First-principles data

TiSi2 (Cmcm), Ar interstitial migration, via a kick-out step in which Ar replaces a lattice Si atom; PBEsol on rescaled r2SCAN geometries (remark: not checked against measurements; the lowest interstitial has a host atom off its site, which may take a high barrier to reach; the small cell strains the interstitial, raising its energy; the small cell strains the saddle, raising its energy; the barrier within one plane is at rougher settings; one hop wasn't confirmed by a DFT saddle, so a barrier may be higher; a lower path may have been missed; reaching this path from the most stable site may cost more); migration energy Em within the (010) plane excluding ZPE 0.99 eV; diffusion barrier in the (010) plane with r2SCAN zero-point correction 0.98 eV